Na2PtPaO6 (space group R-3)
functional: r2SCAN
heat of formation: -2.10 eV/atom

PtTe5 (space group Cmmm)
functional: r²SCAN+rVV10
heat of formation: -0.13 eV/atom

Dy5Si3B (space group P6_3/mcm)
functional: r2SCAN
heat of formation: -0.62 eV/atom

CoIrAl2 (space group Fm-3m)
functional: r2SCAN
heat of formation: -0.82 eV/atom

SrCoIn4 (space group Cmcm)
functional: r2SCAN
heat of formation: -0.25 eV/atom

Zr4C3P (space group P6_3/mmc)
functional: r2SCAN
heat of formation: -1.14 eV/atom

Y2Ti4Al3C3 (space group C2/c)
functional: r2SCAN
heat of formation: -0.76 eV/atom

C15H23NO (space group C2)
functional: r²SCAN+rVV10
heat of formation: -0.13 eV/atom

RbPbBr3 (space group Pnma)
functional: r²SCAN+rVV10
heat of formation: -1.46 eV/atom

CrMnB3 (space group Cmcm)
functional: r2SCAN
heat of formation: -0.40 eV/atom

NaTaBr6 (space group R-3)
functional: r²SCAN+rVV10
heat of formation: -1.21 eV/atom

Pd2Ga3 (space group P-3m1)
functional: r2SCAN
heat of formation: -0.54 eV/atom